At the r2SCAN level, BaMgCuGa in R3m shows a R(450 nm) of 41 %, a R(550 nm) of 45 %, a R(633 nm) of 56 % and a R(650 nm) of 55 %.
At the r2SCAN level, orthorhombic ordered In$_{0.5}$Ga$_{3.5}$Sn in No. 65 (remark: elastically unstable) shows a D$_{calc}$ of 6.21 g/cm^3.
At the r²SCAN+U level, monoclinic Fe$_{4}$GeO$_{8}$ in No. 12 shows an electron m* at 7° relative to the a axis of 11 mₑ, an electron effective mass along the b axis of 15 mₑ and an electron effective mass at 7° from the normal to the ab plane of 17 mₑ.
According to r2SCAN, tetragonal Sc$_{5}$AgGa$_{2}$ in No. 140 has a width of the energy range where the principal components of Re ε differ in sign of 0.00 eV and an avg. Im ε$_{inter}$ for λ from 800 to 2500 nm of 42.
At the r2SCAN level, hexagonal Hf$_{3}$Nb$_{2}$Sn$_{3}$ in No. 193 shows an unscreened intraband plasma energy of 2.50 eV, a minimum unscreened plasma energy over polarizations of 2.03 eV, an energy of the lowest-lying plasmon of 17.04 eV, a solar absorptivity of the opaque material of 47 %, a VLT (10 nm film) of 23 % and a width of the energy range where the principal components of Re ε differ in sign of 0.00 eV.
According to r²SCAN+U, BaYZn3CoO7 in Cmc21 has an occupation n_5p per Ba atom of 5.9, an occupied Ba 5p band centre relative to the VBM of -11.74 eV, an occupation n_4d per Y atom of 1.2, an occupied Y 4d band centre relative to the VBM of -2.99 eV, an occupation n_3d per Zn atom of 9.9 and an occupied Zn 3d band centre relative to the VBM of -4.60 eV.
According to r²SCAN+rVV10, KCaTmBr6 in P-31c (remark: 4f levels left out) has an E_above_hull of 6 meV per atom and a D$_{calc}$ of 3.85 g/cm^3.
According to r2SCAN, orthorhombic HfTi$_{2}$Rh$_{5}$ in No. 55 has an interband imaginary permittivity ε″ at 0.5 eV of 47, an interband imaginary permittivity ε″ at 0.75 eV of 54, an interband imaginary permittivity ε″ at 1 eV of 43, an interband imaginary permittivity ε″ at 1.25 eV of 40, an interband imaginary permittivity ε″ at 1.5 eV of 34 and an interband imaginary permittivity ε″ at 2 eV of 31.